First-principles data

| Formula | Case | Theory | Remark | Energy change from the stoichiometric interface (relative to O2 and N2 at 0 K, uncorrected) [eV per O replaced] |
|---|---|---|---|---|
| short-circuited RuO2(100)/Hf0.5Zr0.5O2(001)/RuO2(100) capacitor with a polar Pca2_1 film and O-terminated electrodes | 8 cation planes thick, ordered alloy, rutile RuO2 strained to fit the film, abrupt single-domain model, polarization counted from cubic fluorite, with 1/2 O removed and 1/2 N added for each outermost cation at its top interface, polarized away from the top interface | PBEsol with a finer k-mesh on r2SCAN+rVV10 geometries | not checked against measurements; an electrode reconstructed; an energy is sensitive to spin; the reference film became distorted at an interface; includes any change in the interface's reconstruction | 2.47 |
| a shorted capacitor of polar (Pca21) Hf0.5Zr0.5O2 (001) between Ti-ended TiN(111) electrodes | 8 cation planes thick, ordered alloy, rock-salt TiN strained to fit the film, abrupt single-domain model, polarization counted from cubic fluorite, with 1/2 O removed and 1/2 N added for each outermost cation at its top interface, polarized away from the top interface | PBEsol with a finer k-mesh on r2SCAN+rVV10 geometries | not checked against measurements; the film became distorted at an interface; the reference film became distorted at an interface; includes any change in the interface's reconstruction | 1.88 |
| a shorted capacitor of polar (Pca21) Hf0.5Zr0.5O2 (111) between Pt(111) electrodes | 6 cation planes thick, ordered alloy, fcc Pt strained to fit the film, abrupt single-domain model, polarization counted from cubic fluorite, with 1/2 O removed and 1/2 N added for each outermost cation at its top interface, polarized toward the top interface | PBEsol on r2SCAN+rVV10 geometries | not checked against measurements; an electrode reconstructed; an energy is sensitive to the k-mesh; an electrode reconstructed in the reference capacitor; includes any change in the interface's reconstruction | 3.19 |